DFT results

DFT-PBEsol run on In4SrGe3 (P4/mmm) finished: electronic DOS in a window of about ±0.2 eV centered on the Fermi energy = 0.445 states/eV per atom
rVV10+SOC run on SiMnSe4 (C2/m), -1% biaxial strain in the (100) plane finished: electronic DOS in a window of about ±0.2 eV centered on the Fermi energy = 0.249 states/eV per atom, maximum spin magnetic moment on a single atom = 2.809 Bohr magnetons, largest orbital moment magnitude on any atom = 0.037 Bohr magnetons
optB86b-vdW run on Al4CuCo3 (P3m1) finished: electronic DOS in a window of about ±0.2 eV centered on the Fermi energy = 0.872 states/eV per atom, electron spin polarization in an energy window around EF = -38.41 %, maximum spin magnetic moment on a single atom = 1.358 Bohr magnetons
DFT-PBEsol run on Ag3Cu5 (Cm), on the lattice of Ag3Al5 finished: electronic DOS in a window of about ±0.2 eV centered on the Fermi energy = 0.308 states/eV per atom
DFT-HSE06 run on Al2WTi2 (C2/m), -1.2% biaxial strain in the (001) plane finished: electronic DOS in a window of about ±0.2 eV centered on the Fermi energy = 0.438 states/eV per atom, strain energy per atom = 4.856 meV atom⁻¹, average in-plane normal stress (+ tensile, − compressive) = -3.655 GPa
DFT-PBEsol run on Ru3Mn (Pmmn), +1.2% biaxial strain in the (001) plane finished: electronic DOS in a window of about ±0.2 eV centered on the Fermi energy = 0.938 states/eV per atom, strain energy per atom = 7.422 meV atom⁻¹, average in-plane normal stress (+ tensile, − compressive) = 7.776 GPa
DFT-r2SCAN run on ordered Nb2W2.5Mo0.5 (P4/mmm), -0.8% uniaxial strain along [100] finished: electronic DOS in a window of about ±0.2 eV centered on the Fermi energy = 0.490 states/eV per atom, strain energy per atom = 1.223 meV atom⁻¹, uniaxial stress (tension positive) = -2.829 GPa
DFT-PBEsol run on YZr4Mn5 (P4/mmm) finished: electronic DOS in a window of about ±0.2 eV centered on the Fermi energy = 1.225 states/eV per atom, electron spin polarization in an energy window around EF = -64.60 %, maximum spin magnetic moment on a single atom = 1.642 Bohr magnetons
PBEsol+SOC run on MnAl (Pm-3m), +2.4% biaxial strain in the (001) plane, other dimensions held finished: electronic DOS in a window of about ±0.2 eV centered on the Fermi energy = 1.063 states/eV per atom, maximum spin magnetic moment on a single atom = 1.894 Bohr magnetons, largest orbital moment magnitude on any atom = 0.037 Bohr magnetons [measured: unstrained MnAl (τ, P4/mmm): ordered moment 1.94 μB (for Mn)]
r²SCAN+SOC run on CuAuSn (I4/mmm), +3.6% uniaxial strain along [100], other dimensions held finished: electronic DOS in a window of about ±0.2 eV centered on the Fermi energy = 0.302 states/eV per atom
DFT-HSE06 run on Ir2RuSi2 (P-3m1) finished: electronic DOS in a window of about ±0.2 eV centered on the Fermi energy = 0.331 states/eV per atom, modulus of rigidity (Hill average) = 115.5 GPa, Hill Young's modulus EH = 302.5 GPa, single-crystal elastic constant C11 = 434.4 GPa, single-crystal elastic constant C12 = 192.8 GPa, single-crystal elastic constant C13 = 207.0 GPa
DFT (LDA) run on LiRu5Hf4 (P4/mmm) (remark: doubtful: the average over energy may be far from the value at the Fermi level itself, and can even change the other way) finished: electronic DOS in a window of about ±0.2 eV centered on the Fermi energy = 0.705 states/eV per atom
DFT (LDA) run on Ni3Si (Fm-3m), on the lattice of Fe3Si finished: electronic DOS in a window of about ±0.2 eV centered on the Fermi energy = 0.705 states/eV per atom, avg. Fermi velocity vF = 4.356 10⁵ m/s, maximum spin magnetic moment on a single atom = 0.000 Bohr magnetons
DFT-PBEsol run on Ag5Au2 (C2/m), -2% biaxial strain in the (100) plane finished: electronic DOS in a window of about ±0.2 eV centered on the Fermi energy = 0.262 states/eV per atom, strain energy per atom = 6.624 meV atom⁻¹, average in-plane normal stress (+ tensile, − compressive) = -3.053 GPa
r²SCAN+rVV10 run on InNi2Co (I-4m2) finished: electronic DOS in a window of about ±0.2 eV centered on the Fermi energy = 1.237 states/eV per atom, avg. Fermi velocity vF = 1.920 10⁵ m/s, electron spin polarization in an energy window around EF = -72.06 %, maximum spin magnetic moment on a single atom = 1.753 Bohr magnetons
DFT-PBEsol run on Ni2W2Si3Ge (P4mm) finished: electronic DOS in a window of about ±0.2 eV centered on the Fermi energy = 0.745 states/eV per atom